Calculated properties

formula, case, theory, remark, isotropic ¹³C hyperfine coupling a [MHz], axial ¹³C hyperfine coupling b (A∥ = a + 2b) [MHz], net spin on the atom (in its Voronoi cell) [electrons], net s spin on the atom (in its PAW sphere) [electrons], net p spin on the atom (in its PAW sphere) [electrons]
4H-SiC, "O dopant on a C site complexed with an O dopant on a C site, 4H polytype, charge +1, spin 1/2, on the hexagonal site of C and the hexagonal site of C, about C1 symmetry, nucleus: C with 4 Si at 1.87 to 1.89 Å, 1.87 Å from the atom with the most spin", HSE06, this charge is never the stable one, 35.9, 5.63, 0.066, 0.006, 0.025